Rh(CH2CHCHCH2)* on Rh(100) by optB88-vdW//rev-vdW-DF2 (remark: the same calculation in rev-vdW-DF2 missed its lab check) => formation energy E_f with respect to solid rhodium and gaseous CH4 and H2 2.97 eV
H-terminated Si(110) (one H per surface Si atom), etch step H2O2(g) → H2O (near the surface, with no covalent bond to it) + O (on the site's own Si and its neighbour Si), with the surface's Si-Si (the named bond) parted (the first reaction of H2O2 near the Si-Si chain bond of (*Si)(*SiH)2Si(OH)), 1.25 nm² surface cell by r2SCAN+rVV10 (remark: a structure isn't fully relaxed) => change Δp in the outward component of the cell's electric dipole moment from the starting surface to the activated complex -0.30 e Å, Hirshfeld charge at the saddle point on the Si atom taking part in the reaction 0.21 e
Cu(acac)2 adsorbed on Al-terminated θ-CuAl2(001) precovered with 21.9 Cu per nm², 1.83 nm² cell, acac: acetylacetonate by rev-vdW-DF2 (remark: this method missed its lab check on clean surfaces; the surface itself rearranges; the layer rearranges into a lower form than its reference; an adsorbed state may be short-lived; it may split as it lands; the layer is metastable; the clean surface was searched harder than the layer) => adsorption energy difference from the bare surface (positive if weaker) 1.16 eV
polar orthorhombic hafnia [#29], complex of a La dopant on a Hf site and a Si dopant on a Hf site, charge 0, spin 1/2, about C1 symmetry, nucleus: Hf with 7 O at 2.06 to 2.20 Å, 2.14 Å from the atom with the most spin by PBEsol on HSE06 geometries (remark: a lower, rearranged state exists; the electron may be partly the host's own) => spin density integrated over the atom's Voronoi cell -0.007 electrons
amorphous oxide with a metal composition of In:Ga:Zn = 3:1:1, In atom (bonded to 6 O; to 5 O without the defect; 2.75 Å from the defect) at interstitial H (charge -1; as a hydroxyl; nearest metals Ga at 2.6 Å, Ga at 2.7 Å, In at 2.7 Å, In at 2.8 Å and In at 3.2 Å) by DFT (r2SCAN) (remark: such values missed their lab check, which had only other elements; a learned potential made the glass; metals trap two of the electrons, and in HSE06 such forms are almost never as stable as charge +1) => nuclear quadrupole interaction constant C_Q(¹¹⁵In) -145 MHz, electric field gradient asymmetry parameter 0.43
non-crystalline In-Ga oxide of metal composition In:Ga = 3:1, O atom (bonded to 2 In and 1 Ga at 1.85 to 2.14 Å), melt-quench model no. 5, without defects by DFT (r2SCAN) (remark: such values missed their lab check; a learned potential made the glass) => ¹⁷O quadrupole coupling constant (C_Q) 5.57 MHz, electric field gradient asymmetry parameter 0.53
ZrSSe/SnSe2 heterobilayer (top/bottom) in AbC/BaC stacking, upper layer S-Zr-Se bottom to top, anion positions in capital letters, lowest plane first, strained to remove the lattice mismatch by rev-vdW-DF2 (remark: not checked against measurements) => VBM relative to the vacuum level above -6.093 eV, conduction band edge with respect to the vacuum level above the slab -5.485 eV
NbN(100) from a bare start, with 5.2 N per nm² substituted, each by 3 Cl, reaction N(surface) + 3/2 Cl2(g) → 3 Cl(surface) + 1/2 N2(g), 0.78 nm² surface cell by RPBE//r2SCAN+rVV10 (remark: not checked against measurements; a rebuilt layer, which a real surface needn't reach; the slab may be too thin) => coverage-averaged reaction energy, 0 → this coverage -3.03 eV